Simulation summary

Task: estimate the DFT (r2SCAN) result for a defect pair of a zirconium dopant on a silicon site and a missing oxygen atom in quartz (silicon(IV) oxide) (space group P3₂21) (overall spin moment 0 μB when the defect charge is 0, 1 μB when it is -1) (remark: this method missed its lab check).
Answer: charge-state transition level (0/-) referenced to the VBM 5.84 eV and charge-state transition level (0/-) under the CBM 0.76 eV

Q: What does r2SCAN+rVV10 with HSE06 band edges give for Pd on Al's site in In3AlAs4 (space group P-43m) (an ordered alloy) (remark: spin-orbit coupling matters here, and is left out; less sure for a partly filled d or f shell)?
A: The charge-state transition level (+/0) referenced to the VBM is 0.32 eV, the charge-state transition level (+/0) under the CBM is 0.72 eV, the charge-state transition level (0/-) referenced to the VBM is 0.68 eV and the charge-state transition level (0/-) under the CBM is 0.36 eV.

Experimentally, ZnS (phase not stated) has a defect level below the conduction band of 0.35 eV (for Sc, donor, Zn site).
Q: What does hybrid DFT (HSE06) give for a scandium dopant on a zinc site in sphalerite (zinc monosulfide) (global-minimum configuration found for each charge state) (remark: not checked against measurements)?
A: The charge-state transition level (+/0) referenced to the VBM is 3.04 eV, the ∂(ε(+1/0) − E_VBM)/∂P is -6 meV/GPa and the pressure coefficient of E_C − ε(+1/0) is 69 meV/GPa.

Task: estimate the DFT (r2SCAN) result for a missing yttrium atom in cubic yttrium sesquioxide (space group Ia-3) (at the Y site with 6 O neighbors (average distance 2.28 Å), spin moment 0 μB in the -1 charge state and 1 μB in the -2 charge state, with the -2 charge state in a metastable structure) (remark: one charge is never the lowest (negative U); this method missed its lab check).
Answer: charge-state transition level (-/2-) referenced to the VBM 0.94 eV and charge-state transition level (-/2-) under the CBM 3.73 eV

Task: estimate the hybrid DFT (HSE06) result for an interstitial carbon atom in InSb (indium monoantimonide) (remark: an unsure finite-size correction; a lower state may be missing; spin-orbit coupling matters here, and is left out; this method missed its lab check).
Answer: charge-state transition level (+/0) referenced to the VBM 0.36 eV and charge-state transition level (+/0) under the CBM 0.00 eV

Q: What does hybrid DFT (HSE06) give for a lithium dopant on a lead site in orthorhombic lead(II) zirconate (lattice site 4g, 4 bonds to O averaging 2.50 Å) (remark: the host's gap is unsure; not checked against measurements)?
A: The charge-state transition level (3+/-) referenced to the VBM is 0.52 eV and the charge-state transition level (3+/-) under the CBM is 3.41 eV.

Q: What does DFT (r2SCAN) give for interstitial O in amorphous Ga-Zn oxide (Ga:Zn = 1:1) (at a site where it rests at charge 0 as a peroxide ion, with O bonded to Ga at 1.93 Å, Zn at 2.02 Å, and O bonded to Zn at 1.96 Å, Zn at 1.96 Å) (remark: a learned potential made the glass; not checked against measurements, and a related check on crystals missed; one site in one model; may include the glass's own relaxation)?
A: The charge-state transition level (0/2-) referenced to the VBM is 0.69 eV.

Task: estimate the r2SCAN with HSE06 band edges result for a rhenium dopant on an indium site in cubic InAl₃As₄ (space group P-43m) (alloy with ordered site occupancies) (remark: spin-orbit coupling matters here, and is left out; less sure for a partly filled d or f shell).
Answer: charge-state transition level (2+/+) referenced to the VBM 0.31 eV, charge-state transition level (2+/+) under the CBM 1.84 eV, charge-state transition level (+/0) referenced to the VBM 0.77 eV, charge-state transition level (+/0) under the CBM 1.38 eV, charge-state transition level (0/-) referenced to the VBM 1.90 eV and charge-state transition level (0/-) under the CBM 0.25 eV

Task: estimate the DD-RSH-CAM + a hydrogenic model with r2SCAN's band mass result for a nitrogen dopant on a tellurium site in rhombohedral Bi₃SbTe₆ (space group R-3m) (ordered alloy, 6c site with 3 Bi nearest neighbors at an average distance of 3.07 Å) (remark: a lower state may be missing; spin-orbit coupling matters here, and is left out; this method missed its lab check).
Answer: charge-state transition level (0/-) referenced to the VBM 0.00 eV and charge-state transition level (0/-) under the CBM 0.56 eV

Task: estimate the hybrid DFT (HSE06) result for C on O's site next to Sr on Hf's site in HfO2 (space group Pca21) (in its lowest form at each charge) (remark: not checked against measurements).
Answer: charge-state transition level (+/0) referenced to the VBM 3.36 eV, ∂(ε(+1/0) − E_VBM)/∂P -11 meV/GPa and pressure coefficient of E_C − ε(+1/0) 20 meV/GPa

Task: estimate the DD-r2SCAN result for a defect pair of a missing silicon atom and an interstitial hydrogen atom in 4H-carborundum (Si_h site, net magnetic moment 2 μB at q = -1 and 1 μB at q = -2, not the lowest-energy form but a metastable one at q = -2) (remark: the spin is unsure).
Answer: charge-state transition level (-/2-) referenced to the VBM 2.45 eV and charge-state transition level (-/2-) under the CBM 1.05 eV

Q: What does hybrid DFT (HSE06) give for Al_Sn in a puckered SnSe single layer without substrate (remark: such values missed their lab check)?
A: The charge-state transition level (+/0) referenced to the VBM is 1.06 eV, the charge-state transition level (+/0) under the CBM is 0.54 eV and the ε(+1/0) − E_vac is -3.71 eV.